| compound | space group | case | method | remark | result |
|---|---|---|---|---|---|
| Ti$_{6}$C$_{2}$O (001) surface | P4$_{2}$/mnm | film thickness 18.3 Å | rMS-RPBEl | - | density of states within about 0.2 eV of the Fermi level 0.670 states/eV per atom |
| Ru2CoNiAl4 | I4/mmm | (100) surface, 6.2 Å film | PBEsol | - | surface energy 2.31 J/m2 |
| Ba-Sn-Pb-Bi compound Ba$_{4}$SnPbBi$_{5}$ | Pm | - | r2SCAN+rVV10+SOC | doubtful: it includes the strain energy of another functional's geometry | energy of mixing from Ba4Sn2Bi5 and Ba4Pb2Bi5 in the P2/m structure 2.089 meV/atom |
| V-W compound V$_{9}$W | P2$_{1}$/m | (100) surface, film thickness 14.0 Å | r2SCAN | - | density of states within about 0.2 eV of the Fermi level 1.328 states/eV per atom |
| CuGeAsSe | R3m | neutral Cu antisite on the As site, 28-atom supercell, elemental reference states | PET-OMat-S (machine-learned potential) | - | formation energy 1.02 eV |
| vanadium molybdenum fluoride (VMoF$_{6}$) | R-3 | (10-10) surface, film thickness 7.4 Å | r2SCAN+rVV10 | doubtful: it includes the strain energy of another functional's geometry | surface energy 1.05 J/m2 |
| barium zirconium niobium oxide (BaZrNb$_{2}$O$_{8}$) | P-3m1 | - | PBEsol | - | volume 17.9 Å³/atom |
| Sc-Hf-Rh compound ScHf$_{4}$Rh$_{5}$ | P4/mmm | (101) surface, film thickness 12.6 Å | r2SCAN | - | calculated band gap 0.00 eV |
| mercury zinc telluride (Hg$_{3}$ZnTe$_{4}$) | R3m | In on the Hg site (site 3 of 3), 1-in-12 replacement | HSE06 | - | calculated widest gap near the Fermi level 0.225 eV; calculated gap between filled and empty levels 0.000 eV |
| hexagonal La2O2S | P-3m1 | (11-20) surface, 4.0 Å film | PET-OMat-S (machine-learned potential) | - | surface energy 0.74 J/m2 |
| lanthanum copper oxide (LaCu$_{7}$O$_{12}$) | Im-3 | Zn on the Cu site (6-fold site), 1-in-14 replacement | MACE-MPA-0 (machine-learned potential) | - | substitution energy -1.11 eV |
| Cu2ZnGeTe4 | I-4 | Ti substituting for Cu (site 2 of 2), 1 in 8 | r2SCAN | - | substitution energy 0.03 eV |
| SiO2 | P1 | Nb substituting for Si (site 2 of 4), 25% Nb | WC | doubtful: differences from other cells or methods may come from unequal k-meshes, smearings or other settings | largest spin moment on one atom 0.577 μB |
| USeTe | Pnma | - | r2SCAN | - | formation energy -1.32 eV/atom |
| ZnInNO | Pca2$_{1}$ | neutral vacancy on the In sublattice, 32-atom simulation cell | r2SCAN+D3(BJ) | - | net spin moment of the cell 3 μB; largest spin moment on one atom 0.704 μB |
| NbS | P3m1 | - | GAM | - | density of states within about 0.4 eV of the Fermi level 0.654 states/eV per atom |
| AuSr4N2I | R-3m, #166 | neutral Sr monovacancy (site 2 of 2), 32-atom cell | r2SCAN | - | net spin moment of the cell 2 μB; largest spin moment on one atom 0.629 μB |
| scandium indium nitride (Sc$_{6}$InN$_{7}$) | R-3 | neutral H interstitial, 28-atom supercell, elemental reference states | rSCAN | doubtful: it includes the strain energy of another functional's geometry | formation energy 1.39 eV |
| scandium indium telluride (Sc$_{3}$In$_{2}$Te$_{6}$) | C2/m | (110) surface, film thickness 17.8 Å | SG4 | doubtful: it includes the strain energy of another functional's geometry | surface energy 0.41 J/m2 |
| vanadium rhenium molybdenum sulfide (V$_{2}$ReMoS$_{8}$) | Pmm2 | neutral O interstitial, 24-atom simulation cell | HSE06 | doubtful: the cells may be in different spin or electronic states, so their differences needn't come from the stated change | density of states within about 0.4 eV of the Fermi level 0.216 states/eV per atom |
| Ta3WMo2 | Cmmm | (100) surface, 4.6 Å film | r2SCAN+SOC | - | work function 4.73 eV |
| yttrium cobalt aluminum carbide (YCo$_{2}$AlC) | Cmcm | Hf on the Y site, 1-in-6 replacement | BLYP | - | density of states within about 0.4 eV of the Fermi level 0.602 states/eV per atom |
| Cs$_{2}$Li$_{3}$At$_{5}$ (010) surface | C2/m | film thickness 4.8 Å | HSE06 | - | calculated smallest direct gap 4.357 eV |
| scandium aluminum indium nitride (ScAl$_{2}$In$_{3}$N$_{6}$) | P31m | - | MS2 | - | mean electron effective mass 0.18 m_e |